When schafarzikite-type ZnSb2O4 is calculated with DFT (r2SCAN), the average linear thermal expansivity at T = 300 K is 9.8 10⁻⁶/K, the mean CLTE, 300 K to 1000 K is 10.9 10⁻⁶/K, the fully quasi-harmonic thermal expansion coefficient at 300 K is 10.5 10⁻⁶/K, the Grüneisen parameter γ at 300 K is 0.70, the rate of pressure rise with temperature at constant volume at 300 K is 1.5 MPa/K and the zero-point lattice expansion ΔV/V is 0.64 % of volume.
When ZnAl4As4Se (R3m) is calculated with DFT (r2SCAN), the average linear thermal expansivity at T = 300 K is 5.2 10⁻⁶/K, the mean CLTE, 300 K to 1000 K is 5.9 10⁻⁶/K, the fully quasi-harmonic thermal expansion coefficient at 300 K is 5.3 10⁻⁶/K, the Grüneisen parameter γ at 300 K is 0.70, the rate of pressure rise with temperature at constant volume at 300 K is 1.1 MPa/K and the zero-point lattice expansion ΔV/V is 0.43 % of volume.